{"compound": "a-In–Ga–Zn–O with cation ratio In:Ga:Zn = 1:1:4", "system": "Zn atom (bonded to 5 O at 1.96 to 2.12 Å), defect-free, quenched sample 1", "method": "r2SCAN", "remark": "such values missed their lab check; a learned potential made the glass", "⁶⁷Zn quadrupolar coupling constant C_Q [MHz]": -20.5, "EFG asymmetry parameter η": 0.29}
{"compound": "gas-phase dissociative electron attachment e⁻ + AlBr3(NCMe) → AlBr2(NCMe)⁻ (as loosely held pieces) + Br", "system": "NCMe: acetonitrile", "method": "PBE0-D3(BJ)//ωB97X-D3(BJ)", "remark": "not checked against measurements", "minimum energy thermochemically required for the reaction at 0 K [eV]": 2.43}
{"compound": "amorphous SiO₂ bearing 4.1 silicon-bound CH₃ groups per square nanometer", "system": "intact adsorbed aniline, coverage 0.69 per nm²", "method": "r2SCAN on r2SCAN+rVV10 geometries", "remark": "one small patch, and a learned potential made the glass", "adsorbate-induced vacuum level shift relative to the adsorbate-free surface [eV]": 0.19}
{"compound": "wurtzite GaN containing 16.7 at.% scandium relative to total cations", "system": "(0001) film at +1% biaxial strain, one quasi-random Ga40Sc8N48 cell, single domain", "method": "PBEsol", "remark": "the same calculation in r2SCAN+rVV10 missed its lab check", "out-of-plane d33,f of a substrate-clamped film [pm/V]": 5.10}
{"compound": "gas-phase DEA channel P(NH₂)₂ + e⁻ → P(NH₂) + NH₂⁻", "method": "B2GP-PLYP-D3(BJ)//ωB97X-D3(BJ)", "remark": "not checked against measurements; a ground state's spin is unsure", "minimum energy thermochemically required for the reaction at 0 K [eV]": 2.60}
{"compound": "gas-phase dissociative ionization e⁻ + Ti(OiPr)4 → Ti(OiPr)3⁺ + OiPr + 2 e⁻", "method": "PBE0-D3(BJ)//ωB97X-D3(BJ)", "remark": "not checked against measurements", "minimum energy thermochemically required for the reaction at 0 K [eV]": 10.29}
{"compound": "gaseous GeH(OH)2", "system": "name: hydridodihydroxogermanium", "method": "ωB97M-V without VV10//ωB97X-D3(BJ)", "remark": "not checked against measurements", "average static electronic dipole polarizability [Å3]": 6.39}
{"compound": "gaseous Zr(MeCp)2", "system": "name: bis(methylcyclopentadienyl)zirconium", "method": "ωB97M-V//ωB97X-D3(BJ)", "remark": "the singlet is spin-contaminated, so the true gap is probably about twice this", "singlet–triplet electronic energy gap (ES − ET) [eV]": 0.13}